According to derived from the RPA on a second structure type (on r2SCAN's orbitals), tetragonal RhNiAs [P4/nmm] has an unsigned energy difference vs. the MgAgAs-type half-Heusler structure (RPA) of 15 meV/atom.

At the derived from the RPA on a second structure type (on r2SCAN's orbitals) level, tetragonal BeLiAs [P4/nmm] shows an unsigned energy difference vs. the MgAgAs-type half-Heusler structure (RPA) of 61 meV/atom.